Computed values

When barium rhenium hydride (Ba₂ReH₇) (No. 8) is calculated with PBEsol, the computed smallest direct gap is 1.576 eV.

When SrCa2SSe2 (Immm) (-3.6% biaxial strain in the (001) plane, other dimensions held) is calculated with DD-RSH-CAM+SOC, the computed smallest direct gap is 3.956 eV.